Calculated properties

We ran rev-vdW-DF2 on a (010)-oriented film of ordered Hf0.5Zr0.5O2 (about 10 Å thick (on the ordered crystal's own axes), with S for the outermost O) and found that its electron affinity χ is 4.9 eV.
When a 2D slab of TiPBr is calculated with HSE06 (remark: doubtful), the electron affinity χ is 3.8 eV.
We ran PBE on the (100) surface of Al2SeS (space group Pmn21) (11.2 Å film) and found that its electron affinity χ is 4.1 eV.
We ran PBEsol on a 2D slab of ordered W0.5Mo0.5Se2 and found that its electron affinity χ is 3.7 eV.
We ran PBE on a (010) slab of monoclinic BiSb3SeTe5 (space group #8) (6.4 Å film) and found that its electron affinity χ is 4.6 eV.
We ran PBE0@PBE on a (100) slab of tetragonal SiO2 (space group #141) (3.5 Å film) and found that its electron affinity χ is 2.3 eV. Experimentally, SiO2 (amorphous) has an electron affinity of 0.9 eV (298 K).
We ran r2SCAN on a 2D slab of HfSn2S5Se and found that its electron affinity χ is 5.5 eV.
We ran PBE on a (11-20) slab of rhombohedral ordered Mg0.5Zn0.5O (space group #166) (9.1 Å film) and found that its electron affinity χ is 3.8 eV.
When a (110) slab of zinc-blende Si0.5Ge0.5 (space group #216) (17.7 Å film, hydrogen-capped) is calculated with HSE06@PBE, the electron affinity χ is 3.3 eV.
When the (010) surface of LaTaO4 (space group C2/c) (17.1 Å film) is calculated with LDA, the electron affinity χ is 3.5 eV.
We ran HSE06@PBE on a (100)-oriented film of HfO2 (about 8 Å thick, with Se for the outermost O) and found that its electron affinity χ is 4.4 eV.
We ran PBE+D3 on a (010) slab of monoclinic ordered Ge0.5Si0.5O2 (space group #7) (15.3 Å film) and found that its electron affinity χ is 5.1 eV.